With DFT (PBEsol), we obtain for zircon-type TmVO4 an a of 7.054 Å, a c-axis lattice parameter of 6.195 Å, a ρ of 6.117 g cm⁻³, a mean distance to the closest neighbouring atom of 1.799 Å and a shortest interatomic distance d_min of 1.706 Å. Experiment gives it a = 7.014, c = 6.223 Å (tetragonal).

Calculations on CoPd4Ni4 [I4/mmm] with PET-OMat-S (machine-learned potential) yield an elastic stiffness constant C44 of 100.4 GPa, a highest Gamma-point phonon wavenumber of the calculated cell of 241.2 1/cm, a ν_H of 0.328, a polycrystalline longitudinal sound velocity of 5.058 km s⁻¹, a speed of sound (shear waves, polycrystal) of 2.558 km s⁻¹ and a Θ_D (elastic) of 363.4 K.

With DFT (PBEsol), we obtain for the (100) facet of CeAgAs2 [P4/nmm] (6.1 Å film) a total magnetic moment per atom of 0.11 μB/atom.

With DD-RSH-CAM, we obtain for Ag substituting for Zn (site 1 of 2) in Mg3Cd2Zn2O7 [Cm] (1 in 6) (remark: doubtful) a theoretical max. energy gap near E_F of 2.843 eV.

Calculations on ZnGePAs [Cc] with OFR2 yield a hole conductivity effective mass (directional harmonic mean) of 0.143 m0.

With DFT (r2SCAN), we obtain for Bi substituting for Cu in Sr2CuSi2O7 [P-421m] (1 in 4) an a of 8.190 Å, a c-axis lattice parameter of 5.113 Å, an avg. dopant–NN distance (4 neighbors) of 2.227 Å and a volume change per atom of 2.921 %.

With WC, we obtain for Hf8Sn [I4/mmm] an average DOS within approximately ±0.2 eV of the Fermi level of 1.048 states/eV per atom.

Calculations on a neutral missing Mg atom (VMg) (12-fold site) in BaMg6Ga4 [P-6m2] (33-atom cell, from the pure elements) with MS1 (remark: doubtful: it includes the strain energy of another functional's geometry) yield a defect formation energy of 0.72 eV.

Calculations on Ga-site Pb (PbGa) (site 4 of 8) in ordered GaAs0.5Sb0.5 [Cm] (1 in 24) with DFT (r2SCAN) (remark: doubtful) yield an energy of substitution of 1.48 eV.

Calculations on a neutral Ga-on-Mg antisite in Sr3Mg2Au4Ga2 [P-3m1] (33-atom cell) with DFT (PBEsol) yield an average DOS within approximately ±0.4 eV of the Fermi level of 0.545 states/eV per atom.

Calculations on a neutral Br vacancy in BaH2O7Br2 [C2/c] (24-atom cell) with DFT (r2SCAN) yield a total spin magnetic moment of the cell of 1 Bohr magnetons and a maximum local spin moment of 0.333 Bohr magnetons.

Calculations on the (110) surface of PdAsO4 [I41md] (6.9 Å film) with DFT (r2SCAN) yield a surface formation energy of 0.41 J/m2.

With hybrid DFT (HSE06), we obtain for a neutral In vacancy in Hf6PtIn2 [P-62m] (27-atom cell, from the pure elements) (remark: doubtful: it includes the strain energy of another functional's geometry) a defect formation energy of 2.69 eV.

Calculations on a neutral missing Au atom (VAu) in Rb4AuICl2 [P2/m] (32-atom cell) with DFT (r2SCAN) yield a total spin magnetic moment of the cell of 1 Bohr magnetons and a maximum local spin moment of 0.017 Bohr magnetons.

Calculations on a neutral missing Br atom (VBr) in RbScHgBr6 [P312] (27-atom cell) with DFT (r2SCAN) yield a maximum displacement of a host atom from its unrelaxed position of 1.566 Å.

Calculations on a neutral missing Si atom (Va_Si) (site 1 of 8) in TiV2WSi8 [P2] (36-atom cell, from the pure elements) with SOGGA (remark: doubtful: it includes the strain energy of another functional's geometry) yield a defect formation energy of 2.28 eV.

With HSE12s, we obtain for the (100) facet of Fe5O8 [C2/m] (4.8 Å film) a maximum local spin moment of 3.757 Bohr magnetons.

With DFT (r2SCAN), we obtain for the (010) facet of Ca6IrAg5 [Cmmm] (7.6 Å film) an E_vac − E_F of 3.13 eV.

Calculations on Pd-site Pt (PtPd) in SrPdBi2O6 [R3] (1 in 4) with DFT (r2SCAN) (remark: doubtful: the cells may differ in a second way, such as a distortion that only some of them made, so their differences needn't come from the stated change) yield an energy of substitution of -0.65 eV.

Calculations on neutral antisite Bi on the In sublattice (BiIn) in RbInBiH [R3m] (32-atom cell) with hybrid DFT (HSE06) yield a theoretical energy gap between occupied and unoccupied states of 0.000 eV.

Calculations on neutral antisite La on the Mg sublattice (LaMg) in MgLa7 [Fm-3m] (32-atom cell, Mg-rich) with DFT (PBEsol) yield a defect formation energy of 0.42 eV.

With DFT (r2SCAN), we obtain for Ti3Nb2Al2 [R-3m] an average DOS within approximately ±0.4 eV of the Fermi level of 0.995 states/eV per atom.

With hybrid DFT (HSE06), we obtain for Zn-site Au (AuZn) in ZnIn2SnAs4 [I-42m] (1 in 4) (remark: doubtful: it includes the strain energy of another functional's geometry) an energy of substitution of 1.51 eV.

Calculations on a neutral missing Zr atom (VZr) in ZrI4 [C2/c] (40-atom cell, Zr-rich) with rVV10 yield a defect formation energy of 5.55 eV.

With DFT (r2SCAN), we obtain for Ta-site Se (SeTa) in B-Ta2O5 (1 in 12) a total spin magnetic moment of the cell of 1 Bohr magnetons and a maximum local spin moment of 0.166 Bohr magnetons.

With mBEEF, we obtain for a thin (110)-oriented layer of FeP4 (about 9 Å thick, with Sb for the outermost P) an E_vac − E_VBM of 4.92 eV.

Calculations on a thin (100)-oriented layer of YPdBC (about 9 Å thick (on the ordered crystal's own axes), with Rh for the outermost Pd) with DFT (r2SCAN) yield an E_vac − E_F of 3.83 eV.

Calculations on Fe4OF7 [Imm2] with TM (remark: doubtful: the moment doesn't fit the electron count, so bands are partly filled on this k-mesh) yield a maximum local spin moment of 3.745 Bohr magnetons.

With DFT (LDA), we obtain for Y-site Sr (SrY) in Y2ZrRh3 [P-3m1] (1 in 12) (remark: doubtful: it includes the strain energy of another functional's geometry) an energy of substitution of 1.38 eV.

With hybrid DFT (HSE06), we obtain for ZrGeO4 [C2/c] a theoretical max. energy gap near E_F of 5.771 eV and a theoretical energy gap between occupied and unoccupied states of 5.771 eV.

Calculations on a neutral Al vacancy (site 1 of 2) in Al2B4N5As [Cm] (24-atom cell) with DFT (PBEsol) yield an average DOS within approximately ±0.4 eV of the Fermi level of 0.144 states/eV per atom.

Calculations on a neutral missing Ge atom (VGe) (4-fold site) in La2Rh4Ge3Si [P-4m2] (40-atom cell, from the pure elements) with r2SCAN+SOC (remark: doubtful: it includes the strain energy of another functional's geometry) yield a defect formation energy of 1.65 eV.